First-principles data

| Formula | Method | Remark | Ec − EF at the interface [eV] | EF − Ev at the interface [eV] |
|---|---|---|---|---|
| ZrW₂ (111) (Fd3̄m)/ZnF₂ (101) (P4₂/mnm) | r2SCAN+rVV10 with HSE06 band edges | this method failed a lab check: a barrier's change between two metals on one substrate | 0.98 | 5.17 |